Computed values

Fe3Zn3C (No. 57); PBEsol; density 8.23 g/cm^3; ΔE vs. competing phases 37 meV atom⁻¹; DOS at EF 0.62 per eV per atom
ordered W0.5Mo0.5O3 (No. 14); r2SCAN+U; density 5.87 g/cm^3; ΔE vs. competing phases 3 meV atom⁻¹
Na3MoN3 (Cc); r2SCAN; density 3.18 g/cm^3; cohesive energy per atom 3.83 eV atom⁻¹
Li2C2O4·10H2O (No. 2); r2SCAN+rVV10; density 1.62 g/cm^3; ΔE vs. competing phases 36 meV atom⁻¹; cohesive energy per atom 3.96 eV atom⁻¹
Nb5Fe3 (No. 123); r2SCAN; density 8.41 g/cm^3; ΔE vs. competing phases 95 meV atom⁻¹; cohesive energy per atom 5.70 eV atom⁻¹; DOS at EF 0.86 per eV per atom
PdRuMoO6 (No. 102); r2SCAN; density 6.65 g/cm^3; ΔE vs. competing phases 108 meV atom⁻¹; cohesive energy per atom 5.01 eV atom⁻¹; DOS at EF 0.17 per eV per atom
Ba2Sc2Te5 (No. 12); r2SCAN; density 5.10 g/cm^3; ΔE vs. competing phases 72 meV atom⁻¹; cohesive energy per atom 4.30 eV atom⁻¹
Cu2Mg3O5 (C2/m); r2SCAN+U; density 4.85 g/cm^3; ΔE vs. competing phases 29 meV atom⁻¹
SrTi2H6 (No. 2); r2SCAN; density 3.29 g/cm^3; ΔE vs. competing phases 49 meV atom⁻¹; cohesive energy per atom 3.33 eV atom⁻¹; DOS at EF 0.23 per eV per atom
PrH3 (C2/m); PBEsol; density 5.92 g/cm^3; ΔE vs. competing phases 7 meV atom⁻¹ [measured: PrH3 (Fm-3m): density = 5.813 g/cm³ (X-ray)]
Fe3Co3Ga2 (Amm2); r2SCAN; density 8.30 g/cm^3; ΔE vs. competing phases 91 meV atom⁻¹; cohesive energy per atom 4.36 eV atom⁻¹; DOS at EF 0.49 per eV per atom
BaFe2TiO6 (No. 12); r2SCAN+U; density 4.99 g/cm^3
chalcopyrite ZnGeAs2; r2SCAN; density 5.30 g/cm^3; ΔE vs. competing phases -61 meV atom⁻¹; cohesive energy per atom 3.00 eV atom⁻¹ [measured: density = 5.32 g/cm³ (chalcopyrite)]
Ti3BO (No. 166); r2SCAN; density 4.84 g/cm^3; ΔE vs. competing phases 58 meV atom⁻¹; cohesive energy per atom 6.11 eV atom⁻¹; DOS at EF 0.65 per eV per atom
MnMoO(PO4) (No. 15); r2SCAN; density 4.49 g/cm^3; ΔE vs. competing phases 88 meV atom⁻¹; cohesive energy per atom 5.43 eV atom⁻¹
AuSn2SiAs3 (No. 160); r2SCAN+rVV10; density 6.30 g/cm^3; ΔE vs. competing phases 162 meV atom⁻¹; cohesive energy per atom 3.49 eV atom⁻¹; DOS at EF 0.26 per eV per atom